Computed values

* Ta-substituted NiAl(100) (Al-terminated, one Al → Ta, site depth 2.9 Å): rev-vdW-DF2 (remark: this method missed its lab check on pure metals) segregation energy (from the like site 5.7 Å deep, negative if this site is favored) -0.20 eV